DFT results

With GGA-PBEsol, we obtain for a boron atom occupying a carbon lattice site (B<sub>C</sub>) in hexagonal NbVC<sub>2</sub> in P-6m2 (1/18 substitution) a density of states within about 0.4 eV of the Fermi level of 0.715 states/eV per atom.
Calculations on Zn substituting for Al in GaAlNAs in P3m1 (11.1% Zn) with GGA-PBE yield a density of states within about 0.4 eV of the Fermi level of 0.106 states/eV per atom.
With r2SCAN+SOC, we obtain for a molybdenum atom occupying a niobium lattice site (Mo<sub>Nb</sub>) in hexagonal ordered Ta<sub>0.5</sub>Nb<sub>0.5</sub>C in P-6m2 (1/9 substitution) a density of states within about 0.4 eV of the Fermi level of 0.659 states/eV per atom.
With GGA-PBEsol, we obtain for a neutral native ruthenium interstitial (Ru<sub>i</sub>) in hcp Ru (36 atoms per supercell) a density of states within about 0.4 eV of the Fermi level of 0.825 states/eV per atom.
Calculations on Al substituting for Sn (site 1 of 3) in SnSi3 in Cm (11.1% Al) with GGA-PBE yield a density of states within about 0.4 eV of the Fermi level of 0.101 states/eV per atom.
With GGA-PBE, we obtain for a lead atom occupying an arsenic lattice site (Pb<sub>As</sub>) in rhombohedral Sn<sub>2</sub>NaAs<sub>2</sub> in R-3m (1/14 substitution) a density of states within about 0.4 eV of the Fermi level of 0.269 states/eV per atom.
With r2SCAN meta-GGA, we obtain for rhombohedral Si<sub>7</sub>C<sub>3</sub>Ge<sub>4</sub> in R3m a density of states within about 0.4 eV of the Fermi level of 0.093 states/eV per atom.
Calculations on a neutral hydrogen interstitial defect (H<sub>i</sub>) in fcc Cu (27 atoms per supercell) with LDA (VWN) yield a density of states within about 0.4 eV of the Fermi level of 0.283 states/eV per atom.
With GGA-PBE, we obtain for Si2GeSn in R3m (under -2.4% of biaxial strain in the (0001) plane) a density of states within about 0.4 eV of the Fermi level of 0.168 states/eV per atom.
Calculations on neutral germanium on the gallium site (Ge<sub>Ga</sub>) in tetragonal Ga<sub>2</sub>Li<sub>2</sub>SiGe in P-4m2 (24 atoms per supercell) with SCAN yield a density of states within about 0.4 eV of the Fermi level of 0.166 states/eV per atom.
With r2SCAN meta-GGA, we obtain for an arsenic atom occupying a silicon lattice site (As<sub>Si</sub>) (site 1 of 7) in trigonal ordered Sn<sub>0.125</sub>Si<sub>0.875</sub> in P3m1 (1/28 substitution) a density of states within about 0.4 eV of the Fermi level of 0.123 states/eV per atom.
With DFT-LDA, we obtain for the neutral oxygen vacancy (V<sub>O</sub>) (site 3 of 3) in orthorhombic Ti<sub>3</sub>WO<sub>8</sub> in Cmmm (24 atoms per supercell) (remark: doubtful) a density of states within about 0.4 eV of the Fermi level of 0.424 states/eV per atom.
With r2SCAN meta-GGA, we obtain for a selenium atom occupying an antimony lattice site (Se<sub>Sb</sub>) in rhombohedral Ag<sub>4</sub>SrSb<sub>2</sub> in R-3m (1/8 substitution) a density of states within about 0.4 eV of the Fermi level of 0.185 states/eV per atom.
With GFN1-xTB (tight binding), we obtain for P substituting for S (site 6 of 8) in NbW2MoS8 in Cm (12.5% P) (remark: doubtful: it relaxed to a cell whose proportions differ from the given one's by over 8%) a density of states within about 0.4 eV of the Fermi level of 0.274 states/eV per atom.
With r2SCAN meta-GGA, we obtain for Zn substituting for Ni (12-fold site) in Ni6TlAlN2 in P4/mmm (8.33% Zn) a density of states within about 0.4 eV of the Fermi level of 0.452 states/eV per atom.
Calculations on monoclinic Ni<sub>3</sub>PtSi<sub>4</sub> in Pm (at a (010) biaxial strain of -1.2%, indices referred to the ordered structure's axes) with RPBE yield a density of states within about 0.4 eV of the Fermi level of 0.290 states/eV per atom.
With GGA-PBEsol, we obtain for tetragonal TiZr<sub>2</sub>WN<sub>4</sub> in P4/mmm a density of states within about 0.4 eV of the Fermi level of 0.482 states/eV per atom.
Calculations on a neutral N vacancy in TiMoN2 in P-6m2 (36-atom cell) with DFT-LDA yield a density of states within about 0.4 eV of the Fermi level of 0.422 states/eV per atom.
With r2SCAN meta-GGA, we obtain for a chlorine atom occupying a sulfur lattice site (Cl<sub>S</sub>) (site 3 of 3) in a sheet of TaHf<sub>3</sub>S<sub>3</sub>Se<sub>5</sub> (doped with 16.7% chlorine) a density of states within about 0.4 eV of the Fermi level of 0.297 states/eV per atom.
Calculations on ullmannite (NiSbS) with GGA-PBE yield a density of states within about 0.4 eV of the Fermi level of 0.459 states/eV per atom.
With TPSS, we obtain for monoclinic MoTa<sub>2</sub>W<sub>3</sub>B<sub>2</sub>P<sub>2</sub> in Pm a density of states within about 0.4 eV of the Fermi level of 0.466 states/eV per atom.
With GGA-PBEsol, we obtain for hexagonal TaAs in P6<sub>3</sub>/mmc a density of states within about 0.4 eV of the Fermi level of 0.327 states/eV per atom.
Calculations on the neutral zirconium vacancy (V<sub>Zr</sub>) in trigonal AlTaZrC in P-3m1 (32 atoms per supercell) with GGA-PBEsol yield a density of states within about 0.4 eV of the Fermi level of 0.477 states/eV per atom.
With DFT-LDA, we obtain for the neutral sulfur vacancy (V<sub>S</sub>) (next to 2 Ge and 1 Sn) in monoclinic SnSiGe<sub>2</sub>S<sub>4</sub>Se<sub>4</sub> in Pm (24 atoms per supercell) (remark: doubtful) a density of states within about 0.4 eV of the Fermi level of 0.142 states/eV per atom.
Calculations on trigonal Pt<sub>2</sub>Ge in P31m with AM05 yield a density of states within about 0.4 eV of the Fermi level of 0.225 states/eV per atom.
With GGA-PBE, we obtain for a neutral Sn vacancy in SnGe in F-43m (32-atom cell) a density of states within about 0.4 eV of the Fermi level of 0.326 states/eV per atom.
With DFT-LDA, we obtain for a neutral native carbon interstitial (C<sub>i</sub>) in trigonal NbTaHfC<sub>3</sub> in P3m1 (24 atoms per supercell) a density of states within about 0.4 eV of the Fermi level of 0.275 states/eV per atom.
Calculations on a phosphorus atom occupying a sulfur lattice site (P<sub>S</sub>) (site 2 of 3) in trigonal TiZrS<sub>3</sub>Se in P3m1 (1/12 substitution) with r2SCAN meta-GGA (remark: doubtful) yield a density of states within about 0.4 eV of the Fermi level of 0.231 states/eV per atom.
With GGA-PBEsol, we obtain for a hafnium atom occupying a zirconium lattice site (Hf<sub>Zr</sub>) in tetragonal ordered Zr<sub>0.5</sub>Ti<sub>0.5</sub>N in P4/mmm (doped with 12.5% hafnium) a density of states within about 0.4 eV of the Fermi level of 0.398 states/eV per atom.
Calculations on In substituting for Ag in hcp Ag in P63/mmc (4.17% In) with GGA-PBE yield a density of states within about 0.4 eV of the Fermi level of 0.297 states/eV per atom.
Calculations on a boron atom occupying a carbon lattice site (B<sub>C</sub>) in ζ-Fe2N-type W<sub>2</sub>C (1/8 substitution) with DFT-LDA yield a density of states within about 0.4 eV of the Fermi level of 0.459 states/eV per atom.
Calculations on orthorhombic Si<sub>2</sub>CGe in Pmn2<sub>1</sub> with GGA-PBE yield a density of states within about 0.4 eV of the Fermi level of 0.177 states/eV per atom.